alpha-Al₂O₃ in No. 167, Na on the Al site (Na_Al), charge +1, spin 3/2, about C3 symmetry, nucleus: Al with 6 O at 1.85 to 1.97 Å, 2.92 Å from the atom with the most spin, mean of 3 alike by HSE06 (remark: the ground state is unsure; the isotropic part lacks core polarization) → a_iso(²⁷Al) -2.41 MHz, ²⁷Al anisotropic hyperfine constant b (A∥ = a + 2b) 0.27 MHz
wurtzite AlN in No. 186, Zr on the Al site (Zr_Al), charge -1, spin 1, about C3v symmetry, nucleus: Al with 4 N at 1.89 to 1.92 Å, 4.58 Å from the atom with the most spin by PBEsol on HSE06 geometries (remark: the isotropic part lacks core polarization) → a_iso(²⁷Al) -1.42 MHz, ²⁷Al anisotropic hyperfine constant b (A∥ = a + 2b) -0.22 MHz